Simulation summary

With SOGGA, we obtain for AgRhS2 (R3m) a formation energy from the elements of -0.34 eV atom⁻¹.